{"compound": "TaAu5(100) surface", "space_group": "#12", "system": "11.9 Å thick film", "method": "HISS", "near-Fermi-level density of states (DOS, window half-width ≈ 0.2 eV) [states/eV per atom]": 0.295}
{"compound": "CsAuH3", "space_group": "#139", "method": "DFT-HSE06", "calculated minimum vertical band gap [eV]": 3.889}